Calculated properties

Within r2SCAN ΔSCF on r2SCAN+rVV10 geometries, an N atom (in C6H18N3Sn; bonded to 2 C and Sn, and to Hf of the surface; one of 2 alike) of the adsorbed product of the step Sn(NMe2)4 → Sn(NMe2)3* + NMe2* on bare monoclinic HfO2(-111) (coverage 0.76 per nm²) (remark: its lab check passed, but had no case like this; the product may have lower forms) is found to have a BE(N 1s) relative to E_vac of the surface prior to adsorption (single-line experimental calibration) of 404.02 eV.

An N atom (in C2H6N; bonded to 2 C, and to Ti of the surface) of the adsorbed product of the step ZrCp(NMe2)3 → Zr(C5H5)(NMe2)2* + NMe2* on TiN(100) (clean surface) (areal coverage of 0.86 per square nanometer) was studied in RPBE ΔSCF on r2SCAN+rVV10 geometries (remark: its lab check passed, but had no case like this; the program warned about the relaxation's electronic state; the product may have lower forms; the hole is probably overscreened in this small cell), where its N 1s BE (vs. E_F, one-point calibration to experiment) equals 397.91 eV and its N 1s relative binding energy (substrate line set to zero) equals 0.69 eV.

Within HSE06 ΔSCF on r2SCAN+rVV10 geometries, a surface N atom (bonded to 2 H and Si, and to Hf of the adsorbate; donating an H bond to N; level with the adsorbate-free surface's top heavy atom; one of 2 alike) beside intact adsorbed Hf(NMe2)4 on β-Si₃N₄ (101̄0) facet functionalized with NH₂ at 4.5/nm² and NH at 4.5/nm² (areal coverage of 0.76 per square nanometer) (remark: its lab check passed, but had no case like this) is found to have a BE(N 1s) relative to E_vac of the surface prior to adsorption (single-line experimental calibration) of 402.37 eV and a N 1s relative binding energy (substrate line set to zero) of 0.96 eV.

Within r2SCAN ΔSCF on r2SCAN+rVV10 geometries, an N atom (in N2O; bonded to N, and to C of the surface) of reacted N2O (turned into CH3N2O (with CH3 from the slab, on Si)) on Si(111) surface with each topmost Si atom capped by one CH₃ (areal coverage of 0.87 per square nanometer) (remark: other products may be lower; less sure, as electrons probably drifted into a level that the hole pulls down) is found to have a BE(N 1s) relative to E_vac of the surface prior to adsorption (single-line experimental calibration) of 403.39 eV.

Within r2SCAN ΔSCF on r2SCAN+rVV10 geometries, an N atom (in a molecule with no bond to the surface; bonded to 2 C and Hf; accepting an H bond from O; one of 4 alike) of intact adsorbed Hf(NEtMe)4 on hydroxylated α-Al2O3(0001), with 15.3 bridging OH per nm² (coverage 0.73 per nm²) (remark: its lab check passed, but had no case like this) is found to have a BE(N 1s) relative to E_vac of the surface prior to adsorption (single-line experimental calibration) of 402.23 eV.

Within r2SCAN ΔSCF on r2SCAN+rVV10 geometries, an N atom (in C6H18N3Ti; bonded to 2 C and Ti) of the adsorbed product of the step O-H* + Ti(NMe2)4 → O-Ti(NMe2)3* + HNMe2 on hydroxylated monoclinic ZrO₂(1̄11) surface (4.5 bridging OH/nm²) (areal coverage of 0.75 per square nanometer) (remark: its lab check passed, but had no case like this; the product may have lower forms) is found to have a BE(N 1s) relative to E_vac of the surface prior to adsorption (single-line experimental calibration) of 402.24 eV.

A surface N atom (bonded to 4 Al; 0.1 Å below the adsorbate-free surface's top heavy atom) beside reacted F2 (split into 2 × F (on Al)) on AlN(101̄0) (clean surface) (areal coverage of 1.08 per square nanometer) was studied in HSE06 ΔSCF on r2SCAN+rVV10 geometries (remark: its lab check passed, but had no case like this; other products may be lower), where its BE(N 1s) relative to E_vac of the surface prior to adsorption (single-line experimental calibration) equals 401.05 eV and its N 1s relative binding energy (substrate line set to zero) equals -0.07 eV.

Within PBEsol ΔSCF on r2SCAN+rVV10 geometries, an N atom (bonded to 2 H and C, and to Si of the surface; donating an H bond to O) of intact adsorbed (3-aminopropyl)triethoxysilane on dried a-SiO₂ with strained, exposed Si atoms and 1.4 free OH groups per nm² (areal coverage of 0.69 per square nanometer) (remark: its lab check passed, but had no case like this; one small patch, and a learned potential made the glass; the surface is metastable, as it has a lower form) is found to have a BE(N 1s) relative to E_vac of the surface prior to adsorption (single-line experimental calibration) of 406.91 eV.

Within HSE06 ΔSCF on r2SCAN+rVV10 geometries, an N atom (in C6H18N3Sn; bonded to 2 C and Sn) of reacted Sn(NMe2)4 (split into C6H18N3Sn (on Ge) and C2H6N (on Ge)) on bare Ge(100), with buckled dimers (p(2×2)) (coverage 0.78 per nm²) (remark: its lab check passed, but had no case like this; other products may be lower) is found to have a BE(N 1s) relative to E_vac of the surface prior to adsorption (single-line experimental calibration) of 402.60 eV.

Within RPBE ΔSCF on r2SCAN+rVV10 geometries, a surface N atom (bonded to 5 Ta, and to Si of the adsorbate; 0.7 Å below the adsorbate-free surface's top heavy atom) beside intact adsorbed SiF4 on clean c-TaN(100) with a distorted structure (areal coverage of 0.65 per square nanometer) (remark: its lab check passed, but had no case like this; the thin slab distorts; the surface is metastable, as it has a lower form; partly dissociated, with a bond stretched by over 18%; the slab is probably too thin, so it may be 0.4 eV off) is found to have a N 1s BE (vs. E_F, one-point calibration to experiment) of 397.40 eV and a N 1s relative binding energy (substrate line set to zero) of -1.05 eV.

Within PBEsol ΔSCF on r2SCAN geometries, an N atom (bonded to 6 Ti at 2.09 to 2.14 Å; 3.1 Å from the defect's centre; 4.3 Å into the electrode from the electrode's outer plane) at an N vacancy (4.3 Å into the electrode from the electrode's outer plane) in a stack of TiN(001)/m-ZrO₂(010)/TiN(001) (+5.5 O/nm²) (remark: atoms' shifts narrowly missed their lab check; one small model of the interface) is found to have a Fermi-level-referenced N 1s binding energy (calibrated with one measured line) of 397.54 eV, a N 1s BE shift vs. the mean BE inside the defect-free electrode of 0.14 eV, an initial-state component of the N 1s binding-energy shift, referenced to the average peak position inside the electrode in the defect-free structure of 0.11 eV and a screening contribution to the N 1s binding-energy shift, referenced to the average inside the electrode of the defect-free stack of 0.03 eV.